First-principles data

At the r²SCAN+rVV10 shifted to the HSE06 gap level, trigonal CsRbZn$_2$Sb$_2$ (cesium rubidium zinc antimonide) in P$\bar{3}$m1 shows a refractive index at 589 nm (E ⊥ c) of 3.77 and a refractive index at 589 nm for light polarized along c of 2.50. According to r²SCAN+rVV10 shifted to the HSE06 gap, rhombohedral Tl$_2$HgBe$_2$F$_8$ (thallium mercury beryllium fluoride) in R$\bar{3}$m has a refractive index at 589 nm (E ⊥ c) of 1.80 and a refractive index at 589 nm for light polarized along c of 1.79. According to r²SCAN+rVV10 shifted to the HSE06 gap, orthorhombic FrCuPaSe$_3$ (francium copper protactinium selenide) in Cmcm has an index of refraction for a-polarized light (589 nm) of 2.53, an index of refraction along b at a wavelength of 589 nm of 2.28 and a refractive index at 589 nm for light polarized along c of 2.57. According to r²SCAN+rVV10 shifted to the HSE06 gap, C18H6Br2N2O2 in P21/c has an index of refraction along b at a wavelength of 589 nm of 1.98, a refractive index at 589 nm at 43° to the c axis of 2.19 and a refractive index at 589 nm for light polarized at 19° to a of 2.59. According to r²SCAN+rVV10 shifted to the HSE06 gap, monoclinic K$_3$PaU$_2$As$_6$ (potassium protactinium uranium arsenide) in C2/m has a n(589 nm) nearly ⊥ ab of 2.96, an index of refraction along b at a wavelength of 589 nm of 4.03 and a refractive index at 589 nm for light polarized at 4° to a of 4.08. At the r²SCAN shifted to the HSE06 gap level, orthorhombic Bi$_3$RbO$_4$Cl$_2$ in Amm2 shows an index of refraction for a-polarized light (589 nm) of 2.21, an index of refraction along b at a wavelength of 589 nm of 2.21 and a refractive index at 589 nm for light polarized along c of 2.06. According to r²SCAN+rVV10 shifted to the HSE06 gap, C2H6N2S in P-1 has an index of refraction at 29° to the b-axis for a wavelength of 589 nm of 1.71, a refractive index at 589 nm for light polarized at 33° to a of 1.78 and a refractive index at 589 nm at 18° to the c axis of 1.89. At the r²SCAN+U shifted to the HSE06 gap level, monoclinic CeBiFe$_2$O$_6$ (cerium bismuth iron oxide) in Pc shows a refractive index along c* at a wavelength of 589 nm of 2.41, an index of refraction along b at a wavelength of 589 nm of 2.41 and an index of refraction for a-polarized light (589 nm) of 2.44. According to r²SCAN+rVV10 shifted to the HSE06 gap, orthorhombic Ba$_2$ZnAs$_2$ (barium zinc arsenide) in Cmc2$_1$ has an index of refraction for a-polarized light (589 nm) of 3.52, an index of refraction along b at a wavelength of 589 nm of 3.58 and a refractive index at 589 nm for light polarized along c of 3.51. At the r²SCAN+U shifted to the HSE06 gap level, Na2V(CO3)(PO4) in P21 shows an index of refraction along b at a wavelength of 589 nm of 1.61, a refractive index at 589 nm for light polarized at 24° to a of 1.61 and a refractive index at 589 nm at 22° to the c axis of 1.69. According to r²SCAN+U shifted to the HSE06 gap, YMn2PaO8 in C2, #5 has an index of refraction along b at a wavelength of 589 nm of 2.42, a refractive index at 589 nm at 63° to the c axis of 2.46 and a refractive index at 589 nm for light polarized at 27° to a of 2.61. According to r²SCAN shifted to the HSE06 gap, orthorhombic Rh$_2$BaGe$_4$S$_6$ in Pbca has an index of refraction for a-polarized light (589 nm) of 4.22, an index of refraction along b at a wavelength of 589 nm of 3.73 and a refractive index at 589 nm for light polarized along c of 3.70.